First-principles data

1. ordered Cd$_{0.25}$Hg$_{0.75}$Te [#160], neutral H at an interstitial site (H$_{i}$), 32 atoms per supercell, pure elements as reference: DFT-PBEsol (remark: doubtful) formation enthalpy 1.11 eV
2. Al$_{5}$Ir$_{4}$Nb [#123], (110) surface plane, 8.4 Å thick film: DFT-PBEsol E$_{surf}$ 2.18 J/m^2
3. ReNaKRbO$_{4}$ [#82]: DFT (LDA) (remark: doubtful) directionally averaged hole effective mass (harmonic mean) 4.838 m₀
4. Ti$_{6}$N [#162], neutral missing Ti atom (V$_{Ti}$), N-rich environment, 28 atoms per supercell: SG4 (remark: doubtful: it includes the strain energy of another functional's geometry) formation enthalpy 2.60 eV
5. Cd3Hg3S4Se2 [P3m1], neutral Se vacancy (next to 4 Hg), 36-atom cell, from the pure elements: DFT-PBEsol formation enthalpy 1.55 eV
6. Au$_{2}$Ni$_{10}$SrB$_{6}$ [#1], close dopant pair: r2SCAN+SOC mean density of states in a window of roughly ±0.4 eV centred on E$_{F}$ 0.432 states/eV per atom
7. SnCd$_{2}$Si$_{2}$O$_{8}$ [#12], neutral O self-interstitial (O$_{i}$), 26 atoms per supercell: B3LYP calculated widest band gap in the vicinity of the Fermi level 2.983 eV, calculated electronic gap between occupied and empty levels 2.983 eV
8. Al$_{2}$CuAgS$_{4}$ [#121], (100) surface plane, 5.3 Å thick film: DFT-PBEsol conduction band minimum below the vacuum level 5.04 eV